Simulation summary

bare Si0.5Ge0.5(100) slab with surface dimers buckled in a p(2 × 2) pattern, C atom (in C2H5Zn; bonded to 2 H, C and Zn) of reacted ZnEt2 (split into C2H5Zn (on Ge) and C2H5 (on Si)), adsorbate coverage of 0.82 per nm²
functional: r²SCAN+rVV10
remark: one random arrangement of the alloy; other products may be lower
bond length C-H: 1.09 Å
bond length C-C: 1.53 Å
bond length C-Zn: 1.94 Å
height above the adsorbate-free surface's top heavy atom: 2.8 Å